Simulation summary

According to PET-OMat-S (machine-learned potential), an ultrathin sheet of GeP (germanium phosphide) (in-plane strain: -1.2%, biaxial) has an E(ε) − E(0) of 2.630 meV per atom and an average in-plane stress (tensile positive) of -1.144 N/m.
According to PBE+D3(BJ), Al3PAs2 (P3m1, trigonal) has a hole conductivity effective mass (directional harmonic mean) of 0.276 mₑ, a VRH shear modulus G of 43.67 GPa, a Young's modulus (Voigt–Reuss–Hill average) of 110.2 GPa, an elastic tensor component C11 of 143.9 GPa and an elastic tensor component C12 of 48.20 GPa.
At the GFN1-xTB (tight binding) level, GeSi2 (C2/m) (+3.6% uniaxial strain along [100], other dimensions held) shows a min. optical phonon freq. at Γ (imag. as negative) of 90.79 cm⁻¹.
At the PBE+D3(BJ) level, InBNSb (P-6m2, hexagonal) shows a formation energy per atom of 0.68 eV per atom.